First-principles data

- Ni3PtSiGe3 (No. 6): MACE-MPA-0 (machine-learned potential) volume 14.1 A^3/atom
- AgCu2Pt (F-43m), at 6 GPa: MS2 density of states within about 0.2 eV of the Fermi energy 0.307 states/eV per atom, avg. Fermi velocity vF 8.308 10⁵ m/s
- AlAuLu2Se5 (No. 156): DFT (LDA) (remark: doubtful: it includes the strain energy of another functional's geometry) E_form -1.03 eV per atom
- ordered Ba0.5Sr0.5HfO3 (No. 123), +2% isotropic strain within the (100) plane: DFT (PBE) volume 15.0 A^3/atom